Calculated properties

Task: estimate the r2SCAN meta-GGA result for a (100) slab of PuOF (plutonium(III) oxyfluoride) (P4/nmm, #129) (film thickness 7.8 Å) (remark: doubtful: it includes the strain energy of another functional's geometry).
Answer: surface energy 0.77 J/m2

Q: What does DFT (PBEsol) give for the (11-20) surface of Mn2Fe4Ni (R-3m) (6.0 Å film) (remark: doubtful)?
A: The surface energy is 3.08 J/m2.

Task: estimate the PET-OMat-S (machine-learned potential) result for the (10-11) surface of Ba2SeH2 (P-3m1) (17.3 Å film).
Answer: surface energy 0.58 J/m2

Task: estimate the DFT (PBEsol) result for an YAl(001) slab (Cmcm, #63) (film thickness 8.8 Å).
Answer: surface energy 1.25 J/m2

Q: What does PET-OMAD-S (machine-learned potential) give for a TaNb4Ge3(101) slab (I4/mcm, #140) (film thickness 9.1 Å)?
A: The surface energy is 2.04 J/m2.

Task: estimate the r2SCAN+rVV10 result for a (010) slab of Mn2B (dimanganese boride) (Fddd, #70) (film thickness 7.1 Å) (remark: doubtful: it includes the strain energy of another functional's geometry).
Answer: surface energy 4.10 J/m2

Task: estimate the MS-B86bl result for a Zr8CN2(010) slab (C2/m, #12) (film thickness 11.5 Å) (remark: doubtful: it includes the strain energy of another functional's geometry).
Answer: surface energy 1.83 J/m2

Q: What does PET-OMat-S (machine-learned potential) give for a CaMgGa2Al(100) slab (I-4m2, #119) (film thickness 8.5 Å)?
A: The surface energy is 0.81 J/m2.

Q: What does PET-MAD-S 1.6 (machine-learned potential) give for a Sn3AsTe2(001) slab (C2/m, #12) (film thickness 13.1 Å)?
A: The surface energy is 0.22 J/m2.

Q: What does SevenNet-0 (machine-learned potential) give for a CrCo4(110) slab (I4/m, #87) (film thickness 3.9 Å)?
A: The surface energy is 2.51 J/m2.

Task: estimate the SG4 result for the (101) surface of Nb5Se4 (I4/m) (12.9 Å film) (remark: doubtful: it includes the strain energy of another functional's geometry).
Answer: surface energy 1.54 J/m2

Q: What does DFT-LDA give for a LaSc5Zn4(101) slab (P4/mmm, #123) (film thickness 13.1 Å) (remark: doubtful: it includes the strain energy of another functional's geometry)?
A: The surface energy is 1.54 J/m2.